Within DFT (r2SCAN), WTaN2 [P-6m2] is found to have a crystal density of 15.49 g/cm3, an average nearest-neighbor distance ⟨d_NN⟩ of 2.206 angstrom, an a of 2.902 angstrom, a c lattice constant of 5.772 angstrom and a W–neighbour distance averaged over the 6 closest atoms of 2.200 angstrom.
ferroelectric TaLiO3 [R3c] was studied in GW (G0W0@PBE), where its computed E_g equals 5.41 eV. Measurements on it find a band gap of 4.7 eV.
Within PBE+D3, an ultrathin sheet of BeSiCS (two monolayers stacked with a 180° twist, sulfur above sulfur) is found to have an electronic density of states near the Fermi level (within about 0.2 eV) of 0.085 states/eV per atom and a bilayer binding energy of 0.368 J/m².
Within DFT (PBE), BiNa2SbS3Te [Cm] (m/n superlattice, m = 1, n = 1) is found to have an average electron effective mass of 0.22 m_0.
Within DFT (LDA), TiMoGe2 [P-6m2] is found to have a computed E_g of 0.00 eV.
Within revPBE+D3(BJ), an ultrathin sheet of GaS (two monolayers stacked with a 180° twist, sulfur above sulfur) is found to have a computed E_g of 2.29 eV.
Within MACE-MPA-0 (machine-learned potential), V2ZrHfSi2Ge2 [Pmm2] (m/n superlattice, m = 1, n = 1) (remark: doubtful: it relaxed to a cell whose proportions differ from the given one's by over 8%) is found to have a Voigt–Reuss–Hill shear modulus of 44.87 GPa, an E_VRH of 118.8 GPa, a Poisson's ratio (Voigt–Reuss–Hill average) of 0.323, an isotropic aggregate V_P of 4.907 km/s, a S-wave velocity of the polycrystalline material of 2.508 km/s and a Debye temperature Θ_D from the average sound velocity of 327.4 K.
An ultrathin sheet of ZrS2 (bilayer, 180° twist, S above subsurface S) was studied in SCAN, where its VBM depth below vacuum equals 6.71 eV.
Within SevenNet-0 (machine-learned potential), AgNaTe [P4/nmm] is found to have a heat of formation of -0.57 eV atom⁻¹.
Within MACE-MPA-0+D3(BJ) (machine-learned potential), an ultrathin sheet of BiSbTe3 (two monolayers stacked with a 180° twist, tellurium above tellurium) is found to have a bilayer binding energy of 0.268 J/m².
Within DFT (PBE), an ultrathin sheet of BiSnSbS4 (remark: doubtful) is found to have a CBM depth below vacuum of 5.15 eV.
LiNaAs2Se4 [Cm] (m/n superlattice, m = 2, n = 2) was studied in MS2 (remark: doubtful), where its average electron effective mass equals 0.15 m_0.
Mo2S2TeSe [R3m] (m/n superlattice, m = 1, n = 1) was studied in PBE+D3(BJ), where its crystal density equals 6.607 g/cm3, its average nearest-neighbor distance ⟨d_NN⟩ equals 2.481 angstrom, its a equals 3.271 angstrom, its c lattice constant equals 37.65 angstrom, its Se–neighbour distance averaged over the 3 closest atoms equals 2.535 angstrom and its Te–neighbour distance averaged over the 3 closest atoms equals 2.704 angstrom.
An ultrathin sheet of BN (two monolayers stacked with a 180° twist, nitrogen over hollow sites) was studied in DFT (LDA), where its CBM depth below vacuum equals 2.21 eV.
Within HSE06@PBE, an ultrathin sheet of GeBi2Te4 (bilayer, parallel stacking, Te over Te) is found to have a CBM depth below vacuum of 4.00 eV.
Nb2CN [P4/nmm] was studied in DFT (PBEsol), where its crystal density equals 8.179 g/cm3, its average nearest-neighbor distance ⟨d_NN⟩ equals 2.198 angstrom, its a equals 3.115 angstrom, its c lattice constant equals 8.866 angstrom and its Nb–neighbour distance averaged over the 6 closest atoms equals 2.207 angstrom.